Computed values

Formula  Case  Theory  Remark  Result
reaction of [Co(H2O)6]²⁺ with C4H4O6²⁻ in water to give [Co(C4H4O6)(H2O)3] and 3 H2O  ligand, in any protonation state: L-tartrate  PBE0-D3(BJ)/SMD//B3LYP-D4 with 12 explicit outer waters  the same calculation in ωB97M-V/SMD missed its lab check; the method's mean absolute error on like measurements is 2.2 log units  decadic logarithm of the complexation constant at 25 °C 8.1
SiH3I(a) → SiH3(a) + I(a) on the Cu(111) facet  -  RPBE//rev-vdW-DF2  not checked against measurements  Δ_rE for separately adsorbed species -0.96 eV